DFT results

capacitor at V = 0 (film: wurtzite GaN (0001), both electrodes: TiN (111) with Ti termination), monodomain film of 8 cation layers, rocksalt TiN electrodes strained to the film lattice, sharp interfaces, layer index increasing along P | r2SCAN+rVV10 (remark: not checked against measurements; the electrode is strained by up to 6.6%) | out-of-plane polar cation-anion offset in cation plane 7: 0.67 Å | out-of-plane polar cation-anion offset in cation plane 8: -1.00 Å